## corundum-type indium(III) oxide(0001) (R-3c, rhombohedral), 7.2 Å thick layer
MACE-MPA-0 (machine-learned potential) results
E_surf: 1.07 J m-2

## Sn₂S₂SeTe (P3m1, trigonal), neutral sulfur on the tin site (next to 3 Se and 3 Te), -0.75% biaxial strain in the (0001) plane of the ordered structure, 24-atom supercell, referenced to the pure elements
optB88-vdW results
remark: doubtful: it includes the strain energy of another functional's geometry
ΔE_f: 0.70 eV

## SnPb₃SeTe₃ (P4/mmm, tetragonal), bismuth at the selenium position, 1/4 substitution
r²SCAN results
ΔE_sub: 1.78 eV

## Zn₄CdS₄Te(010) (R3m, rhombohedral), 6.0 Å thick layer
PBE results
VBM depth below vacuum: 5.65 eV

## Sn₃TiS₄Te₄ (R3m, rhombohedral), neutral vacant sulfur site (next to 2 Sn and 1 Ti), 24-atom supercell
PBEsol results
average displacement of first-nearest-neighbor atoms away from the defect site: 0.171 Å
maximum host-atom displacement Δr_max: 0.624 Å

## Li₂NaKSe₂ (P4mm, tetragonal), bromine at the selenium position (site 1 of 2), 1/8 substitution
LDA results
remark: doubtful
net magnetic moment of the simulation cell (spin only): 0.000 Bohr magnetons
largest local magnetic moment (spin contribution): 0.000 Bohr magnetons

## TiSTe, phosphorus at the sulfur position in a sheet, biaxially strained in plane by +3%, doped at 1 in 12
PET-OMAD-S (machine-learned potential) results
ΔE_sub: 1.64 eV

## Sb₂SeTe₂ (P1, triclinic), neutral vacant tellurium site (site 1 of 4), 30-atom supercell
r²SCAN+D3(BJ) results
average displacement of first-nearest-neighbor atoms away from the defect site: -0.194 Å
maximum host-atom displacement Δr_max: 0.621 Å